According to DFT (r2SCAN), MgCdZnO₃ (space group P3m1) has an a of 3.317 Å, a lattice parameter c of 8.348 Å, a mass per unit volume of 5.220 g/cc, a mean nearest-neighbor separation of 1.997 Å, a shortest Cd–X distance (X in the first shell) of 2.164 Å and a first-shell Cd bond distance (max.) of 2.203 Å.
According to TASK, HgZnTe₂ (space group P-4m2) (under biaxial strain of +3% in the (001) plane, other dimensions fixed) has a theoretical minimum direct band gap of 0.719 eV.
At the DFT (LDA) level, Y₂ZrN₃ (space group I4/mmm) shows an average volume per atom of 13.1 Å³ per atom.
At the DFT (PBEsol) level, TaPO₅ (space group P4/nmm) shows a lowest Γ-point phonon frequency excluding acoustic modes (imaginary reported as negative) of 36.79 cm⁻¹, a direction-averaged lattice contribution to the thermal conductivity at 300 K of 13.17 W m⁻¹ K⁻¹, a lattice thermal conductivity perpendicular to the c axis at 300 K of 14.50 W m⁻¹ K⁻¹, a κL along the c axis at 300 K of 10.50 W m⁻¹ K⁻¹ and a directionally averaged lattice thermal conductivity at 300 K without isotope scattering of 13.18 W m⁻¹ K⁻¹.
According to DFT (LDA), Mg5S2Te3 (space group I-4m2) (+1.8% shear strain between [110] and [001]) has a strain energy of 0.516 meV per atom and a tangential stress of 0.327 GPa.
According to MS1, LuInB₂O₆ (space group R-3) has a ΔEf of -2.66 eV per atom.
According to DFT (PBEsol), BaAg₃In (space group I4mm) (remark: without LO-TO splitting) has a highest optical phonon frequency at Γ of 154 cm⁻¹.
At the DFT (PBEsol) level, InGa₃PSb₂As (space group Pmm2) (-3% strain applied along the [001] axis) shows a lowest Γ-point phonon frequency excluding acoustic modes (imaginary reported as negative) of 52.17 cm⁻¹.
At the DFT (PBEsol) level, Ti₄S₇Te (space group R3m) (remark: without LO-TO splitting) shows a highest optical phonon frequency at Γ of 372 cm⁻¹.
According to OFR2, BaMg₂S₃ (space group P-3m1) has an electron effective mass m* of 0.50 m0.
At the PET-MAD-S 1.6 (machine-learned potential) level, MgCu₂SiSeTe₃ (space group Cm) ((001)-plane biaxial strain: +0.75%) shows a strain energy of 0.569 meV per atom and a mean in-plane stress (negative in compression) of 0.456 GPa.
At the MACE-MPA-0 (machine-learned potential) level, Ti₅Sn (space group Cmmm) shows an average volume per atom of 17.8 Å³ per atom.